DFT results

compound	symmetry	functional	result
rhombohedral RbNaLiAs	R3m	r2SCAN+rVV10	field gradient Vzz (As) 7.60 ×10²¹ V/m²; field gradient's asymmetry (As) 0.00; quadrupole coupling size (As) 57.1 MHz; highest NQR line (As) 28.6 MHz
Bi6MnTe10	R-3m	r2SCAN+rVV10	volume 33.7 Å³ per atom
orthorhombic Ca3AlAs3	Cmce	r2SCAN+rVV10	electron mass (along b) 0.49 m_e; electron mass (along c) 0.52 m_e; electron mass (along a) 0.77 m_e
monoclinic CsTl2TiBr6	C2/m	DFT-HSE06	calculated least direct gap 2.72 eV; calculated band gap with spin-orbit coupling 2.63 eV
monoclinic Y3Pd4Sn	Pm	DFT-r2SCAN	states at Fermi level with spin-orbit coupling 0.52 per eV per atom
triclinic C22H32N4O4	P-1	r2SCAN+rVV10	elastic constant (C45) 0.1 GPa; elastic constant (C46) -2.6 GPa; elastic constant (C56) -0.1 GPa
CeZr2GeO8	I-42m	DFT-r2SCAN	electrons per atom (filled shells, Ge 4s) 0.6; band centre from the valence band top (filled shells, Ge 4s) -6.85 eV; electrons per atom (filled shells, Ge 4p) 0.9; band centre from the valence band top (filled shells, Ge 4p) -4.07 eV; electrons per atom (filled shells, O 2p) 4.9; band centre from the valence band top (filled shells, O 2p) -2.22 eV
Ba2Pd5Ge4	Fmmm	DFT-r2SCAN	colour CIELAB (L*) 72; colour CIELAB (a*) -3; colour CIELAB (b*) 6; colour CIELAB (C*) 6
monoclinic Ca3B2N4	C2/m	DFT-r2SCAN	electron density of states mass 2.0 m_e; effective density of conduction states at 300 K 6.9e+19 per cm³; distance to the next conduction band 0.57 eV; hole mass 1.1 m_e; hole density of states mass 1.3 m_e; effective density of valence states at 300 K 3.8e+19 per cm³
monoclinic Cs2PuO2F4	C2/m	DFT-r2SCAN	electron density of states mass 22 m_e; effective density of conduction states at 300 K 2.6e+21 per cm³; distance to the next conduction band of its spin 0.25 eV; distance to the conduction bottom of the other spin 0.36 eV; hole density of states mass 23 m_e; effective density of valence states at 300 K 2.9e+21 per cm³
orthorhombic PaBr2Cl	Imm2	r2SCAN+rVV10	hole mass (along b) 21 m_e; hole mass (along a) 22 m_e
TiAu4	I4/m	DFT-r2SCAN	largest spin moment within a sphere 0.57 μB
Ca2ScTaN4	P2/m	DFT-r2SCAN	elastic constant (C11) 384 GPa; elastic constant (C12) 85.9 GPa; elastic constant (C13) 79.4 GPa; elastic constant (C22) 392 GPa; elastic constant (C23) 77.1 GPa; elastic constant (C33) 384 GPa
tetragonal Hf2AgZn2	P4/mbm	DFT-r2SCAN	volume 17.7 Å³ per atom
monoclinic Ni2Cu2AuZn2	C2/m	DFT-r2SCAN	interband ε2 (3 eV) 9.5; interband ε2 (5 eV) 6.5
monoclinic C14H8Cl2N4O2	C2/m	r2SCAN+rVV10 shifted to the HSE06 gap	onset of direct absorption at 1 per μm 4.88 eV; calculated onset above band gap 0.26 eV; onset of direct absorption at 10 per μm 5.24 eV; direct absorption at 589 nm 0.00 per μm; efficiency of an ideal solar cell 0.5 μm thick by direct absorption 0.0 %